When NiCo3O8 [Cmc21] is calculated with r2SCAN+U, the mean electron mass is 6.10 m_e. When NiRhIO6 [P-31c] is calculated with r²SCAN, the mean electron mass is 1.90 m_e.